Calculated properties

## a-MoO3 surface (4.1 OH nm⁻²) representing the native oxide of molybdenum, reaction [C2H5O]* + Hf(NMe2)4 → NMe2* + [C2H5O]Hf(NMe2)3 (Hf(NMe2)4 = tetrakis(dimethylamido)hafnium) at a full inhibitor layer of ethanol (bound by EtOH + OH* → C2H5O* + H2O; 3.4 per nm²), A = 1.46 nm², P = 10 Pa
transition-state theory on optB88-vdW//r2SCAN+rVV10 results
remark: not checked against measurements; one patch of a glass that a learned potential made; with estimated vibrations
Arrhenius activation energy of desorption of the gaseous product (250 °C): 1.49 eV
log10 of the rate constant of desorption of the gaseous product in s⁻¹ (250 °C): 5.2

## orthorhombic hafnium oxide (HfO2) (Pca21), H at an interstitial site (H_i), spin magnetic moments of 0 and 1 μB in charge states +1 and 0, respectively
DD-r2SCAN results
remark: one charge is never the lowest (negative U)
mass-weighted displacement ΔQ between the charge states (+1/0): 2.73 amu^½ Å
largest displacement of an atom between the charge states (+1/0): 0.47 Å

## fluorinated α-Al2O3(0001), with 15.3 bridging F per nm², etch step *AlF3 + HCl(g) → *AlF3-Cl + H (on 1 O) (HCl splitting its H-Cl bond), 1.37 nm² surface cell
HSE06-D3(BJ)//r2SCAN+rVV10 results
remark: not checked against measurements
adsorption energy before reaction (negative if bound): -0.18 eV

## B at the coincidence interface of Ir(111) with Si-terminated 3C-SiC(111), most stable site, one solute atom per 0.77 nm², matched at 4:3 surface cells, rotated by 30°, SiC strained by 1.9% and 1.9%
r2SCAN results
remark: an idealized interface, with no sites tried inside the SiC
shortest B-C distance from the solute: 1.58 Å
shortest B-Ir distance from the solute: 2.09 Å
shortest B-Si distance from the solute: 2.16 Å
Bader charge of the B solute: 0.71 e
Voronoi volume of the B solute: 8.6 Å³

## isolated neutral Na–Y atom pair, most stable electronic state found within the spin-unrestricted approach
scalar-relativistic r2SCAN results
expectation value of S² (0.2 Å apart): 0.00
expectation value of S² (0.25 Å apart): 0.00
expectation value of S² (0.3 Å apart): 0.00
expectation value of S² (0.35 Å apart): 0.00
expectation value of S² (0.4 Å apart): 0.00
expectation value of S² (0.45 Å apart): 0.00

## single antimony atom on the TiN(111) surface capped by a full NH monolayer at the lattice sites of the next nitrogen layer, unreacted with the surface
r2SCAN+rVV10 results
remark: this method missed its lab check; an idealized termination
binding energy against the free atom (positive if bound): 0.37 eV

## perovskite BaZrO3, (001) film at +2% biaxial strain, space group Fmmm, pseudocubic axes a ≤ b
PBEsol results
remark: the same calculation in r2SCAN+rVV10 missed its lab check; its symmetry isn't settled; r2SCAN+rVV10 missed a lab check of how strain shifts anatase's soft mode
soft-mode frequency along a: 87 cm-1
soft-mode frequency along b: 75 cm-1
soft-mode frequency along c: 98 cm-1
soft-mode share of the ionic permittivity along a: 0.76
soft-mode share of the ionic permittivity along b: 0.83
soft-mode share of the ionic permittivity along c: 0.53

## lithium- and phosphorus-codoped wurtzite GaN, with 4.17% and 4.17% of cation sites occupied, respectively, zero external stress, random alloy modelled by one Ga44Li2P2N48 SQS, no domain walls
r2SCAN results
remark: not checked against measurements
elastic constant C11: 343 GPa
elastic constant C12: 125 GPa
elastic constant C13: 90 GPa
elastic constant C33: 378 GPa
elastic constant C44: 94 GPa

## (101) face of alpha-cristobalite SiO2 carrying 4.9 hydroxyls per square nanometre as single silanols, C atom (in C9H23HfN2O; bonded to 3 H and N; 3.9 Å above the adsorbate-free surface's top heavy atom) of the adsorbed product of the step O-Hf(NEtMe)3* + iPrOH → O-Hf(NEtMe)2(OiPr)* + HNEtMe (earlier: Hf(NEtMe)4 binds at O-H and loses NEtMe as HNEtMe), surface concentration Γ = 0.61 nm⁻²
r2SCAN+rVV10 results
remark: the product may have lower forms
shortest bond length C-H: 1.09 Å
longest bond length C-H: 1.10 Å
bond length C-N: 1.45 Å

## SiCl2I2 on Si-terminated C54-TiSi2(111)
optB88-vdW//rev-vdW-DF2 results
remark: the same calculation in rev-vdW-DF2 missed its lab check
adsorption energy (negative if bound): -0.69 eV
formation energy (against HCl(g), SiH4(g), HI(g) and H2(g)): -3.64 eV

## SiO2 on the polar faces of 4H-SiC (model 4), Si atom (bonded to 3 O at 1.61 to 1.67 Å and 1 C at 1.85 Å; 0.9 Å into the amorphous SiO2 from the interface at the C face (000-1) of 4H-SiC) in a stack
HSE06 ΔSCF results
remark: atoms' shifts narrowly missed their lab check; one small model of the interface; the frozen core made Si's shifts 12% too large in test molecules; includes this model's interface dipole
core-level Si 2p binding-energy shift (relative to the mean line inside the 4H-SiC): 1.82 eV

## Ta⁺ production in the gas phase through e⁻ + TaI → Ta⁺ + I + 2e⁻
B2GP-PLYP-D3(BJ)//ωB97X-D3(BJ) results
remark: not checked against measurements; includes a large, rough spin-orbit shift; a ground state's spin is unsure; an atom's spin-orbit lowering may be too small
thermochemical threshold energy at 0 K: 10.11 eV

## one additional F atom incorporated in an amorphous MoN matrix, mean of per-cell values, equilibrium occupation probability of 0.5 for the minimum-energy site, ideal gaseous F2
r2SCAN results
remark: not checked against measurements; a most stable site has a host atom moved to another place, and a lower one may have been missed; a learned potential made the glass
log10 of the gas pressure in bar (25 °C): -103.9
log10 of the gas pressure in bar (100 °C): -81.3
log10 of the gas pressure in bar (400 °C): -41.3

## clean cobalt (0001) surface, ordered monolayer of the sulfonic acid C4H10O3S (R-SO3H → RSO3* + ½ H2, R = butyl)
r2SCAN+rVV10 on rev-vdW-DF2 geometries results
remark: this kind of calculation missed its lab check
packing density with the lowest energy per molecule (out of 3.17, 3.81 and 4.76): 3.17 molecules/nm²

## rutile SnO2, Pt incorporated on the Sn sublattice (PtSn), neutral charge state, defect density 1×10²⁰ cm⁻³
PBEsol (partly with r2SCAN force constants) + T-matrix and Boltzmann transport results
remark: the same calculation in r2SCAN missed its lab check
mean phonon-defect scattering rate from the force-constant change alone (1.5 THz): 0.37 ns⁻¹
mean phonon-defect scattering rate from the force-constant change alone (2 THz): 1.3 ns⁻¹
mean phonon-defect scattering rate from the force-constant change alone (3 THz): 18 ns⁻¹
mean phonon-defect scattering rate from the force-constant change alone (4 THz): 41 ns⁻¹
mean phonon-defect scattering rate from the force-constant change alone (6 THz): 48 ns⁻¹
mean phonon-defect scattering rate from the force-constant change alone (8 THz): 58 ns⁻¹

## F in place of one Si atom 4.4 Å below the Si-terminated tetragonal WSi2(112) surface
BEEF-vdW on rescaled rev-vdW-DF2 geometries results
remark: the same calculation in rev-vdW-DF2 missed its lab check on pure metals
substitution energy (F taken from gaseous HF minus ½ H2, Si returned to solid Si): 3.55 eV

## gas-phase reaction AlMe2Cl(PH3) → AlMe2Cl + PH3
a collision-limit estimate on CCSD(T)//PBE0-D3(BJ) results
remark: not checked against measurements
log10 of an upper bound on the high-pressure rate constant in s⁻¹ (200 °C): 12.1
log10 of an upper bound on the high-pressure rate constant in s⁻¹ (300 °C): 12.9

## I atom transfer from adsorbed SiH3I to the Si-terminated Mo3Si(110) surface, leaving SiH3*
RPBE//rev-vdW-DF2 results
remark: it probably has a faster way to split
activation barrier from the adsorbed reactant: 0.11 eV
energy of the transition state relative to the gas-phase reactant: -0.84 eV

## zinc- and zirconium-codoped wurtzite GaN, with 16.7% and 16.7% of cation sites occupied, respectively, (0001) film, -2% epitaxial strain, one Ga32Zn8Zr8N48 SQS supercell, single-domain state
r2SCAN+rVV10 results
remark: not checked against measurements
piezoelectric constant e33: 1.22 C/m²
piezoelectric constant e31: -0.67 C/m²
piezoelectric constant e15: -0.42 C/m²
piezoelectric constant e31,f of a clamped film: -1.15 C/m²

## bare InP(110), surface P atom (bonded to 3 In, and to Hf of the adsorbate; 0.3 Å below the adsorbate-free surface's top heavy atom) beside the adsorbed product of the step Hf(NMe2)4 → Hf(NMe2)3* + NMe2*, coverage 0.68 per nm²
HSE06 ΔSCF on r2SCAN+rVV10 geometries results
remark: its lab check passed, but had no case like this; the product may have lower forms
core-level P 2p3/2 binding energy (from the vacuum level of the adsorbate-free surface, calibrated to one measured line): 133.37 eV
core-level P 2p3/2 binding-energy shift (relative to the substrate's own line): 0.03 eV

## amorphous In-Ga-Zn oxide (In:Ga:Zn = 3:1:1), In atom (bonded to 6 O; 3.68 Å from the defect) at interstitial H (charge -1; as a hydroxyl; nearest metals In at 2.4 Å, In at 2.5 Å, In at 2.9 Å, Ga at 2.9 Å and Ga at 3.3 Å)
HSE06 on r2SCAN geometries results
remark: such values missed their lab check, which had only other elements; a learned potential made the glass; metals trap two of the electrons, and in HSE06 such forms are almost never as stable as charge +1
quadrupole coupling C_Q of ¹¹⁵In: -401 MHz

## gaseous SF2Br⁺, singlet, cation of: bromodifluorosulfur
ωB97X-D3(BJ) results
S-F distance (center to ligand): 1.530 Å
S-Br distance: 2.088 Å
Br-S-F angle: 102 degrees
F-S-F angle: 99 degrees

## the product complex of the gas-phase reaction Si(CH3)3(NHSi(CH3)3) + Si(OH)(OSiH3)3 → Si(OH)(CH3)3 + Si(CH3)3(NHSi(OSiH3)3), singlet; second reactant: a molecular model of a lone silanol; surface modeled: silica
PW6B95-D3(BJ)//ωB97X-D3(BJ) results
remark: not checked against measurements
enthalpy at 298 K relative to the separated reactants: -48.0 kJ/mol

## perovskite SrTiO3 with 4 Ca for Sr in 8 formula units, one quasi-random cell, stress-free, space group Pmm2, pseudocubic axes a ≤ b ≤ c
PBEsol results
remark: not checked against measurements; the perovskite cell's tilts and polarity may come from its cation order; omits the quantum motion that keeps real SrTiO3 non-polar; includes local shifts around the defects
mean polar displacement of Ti along a: 0.000 Å
mean polar displacement of Ti along b: 0.000 Å
mean polar displacement of Ti along c: 0.169 Å

## gaseous Al(guan)3, guan: N,N'-diisopropyl-2-dimethylamidoguanidinato
PBE0-D3(BJ) results
dipole moment: 0.43 D
HOMO energy: -5.27 eV
calculated HOMO-LUMO gap: 5.03 eV
zero-point energy: 2296.9 kJ/mol
standard entropy at 298 K: 1054 J/(mol K)
harmonic wavenumber of the strongest infrared band: 1579 cm-1

## reaction 1/2 [NiCl2]2(g) + 8 SiH2Cl2(g) → NiSi2(s) + 6 SiHCl3(g) + 5 H2(g)
ωB97M(2) with measured sublimation enthalpies and rev-vdW-DF2's formation energy of the solid results
remark: the same calculation in ωB97M-V missed its lab check
reaction enthalpy at 298 K: -3.59 eV

## K single atom on freestanding 1H-MoS2 (monolayer) with a 21.8° tilt grain boundary of 5-7 dislocation cores and Mo-Mo bonds, at the highest point of the minimum-energy path through the sheet
r2SCAN+rVV10 results
deformation energy of the sheet: 2.45 eV

## Si(OEt)4 adsorbed on amorphous Si3N4 with 4.3 NH2 and 4.3 NH per nm², molecular adsorption, coverage 0.86 nm⁻²
r2SCAN+rVV10 results
remark: one small patch, and a learned potential made the glass; the surface is metastable, as it has a lower form
net Bader charge on the adsorbate: -0.03 e
vacuum level shift on adsorption: -0.19 eV

## adlayer of dmap on Ni/Si-terminated NiSi(111), 1.54 nm² cell, dmap: 1-dimethylamino-2-propoxide
optB88-vdW//rev-vdW-DF2 results
remark: not checked against measurements
mean formation energy per adsorbate (0.6 per nm², against CH4(g), H2O(g), NH3(g) and H2(g)): 2.28 eV
mean formation energy per adsorbate (1.3 per nm², against CH4(g), H2O(g), NH3(g) and H2(g)): 2.36 eV
mean formation energy per adsorbate (1.9 per nm², against CH4(g), H2O(g), NH3(g) and H2(g)): 2.44 eV
mean formation energy per adsorbate (2.6 per nm², against CH4(g), H2O(g), NH3(g) and H2(g)): 2.37 eV
mean formation energy per adsorbate (3.9 per nm², against CH4(g), H2O(g), NH3(g) and H2(g)): 2.90 eV

## gaseous N(OH), name: hydroxonitrogen
B2GP-PLYP-D3(BJ)//ωB97X-D3(BJ) results
remark: not checked against measurements; more diffuse functions might bind the anion more; the ion is at best metastable
adiabatic electron affinity: -0.24 eV
anion vertical detachment energy: -0.04 eV

## Dy-doped tetragonal (P42/nmc) Hf0.5Zr0.5O2 with Dy on 12.5% of cation sites and compensating vacancies on 3.12% of O sites, zero external stress, random alloy modelled by one Hf14Zr14Dy4O62 SQS
r2SCAN+rVV10 results
remark: the tetragonal cell is distorted, and is tetragonal only on average; nearer to cubic than to tetragonal
volume per cation site: 33.67 Å³

## reaction Mo(N(CH3)2)2* → Mo(CH3NCH2)(N(CH3)2)* + H* on Mo/N-terminated β-Mo2N(001)
rev-vdW-DF2 results
remark: this method puts whole depositions too far uphill
reaction energy (each species adsorbed separately): -0.33 eV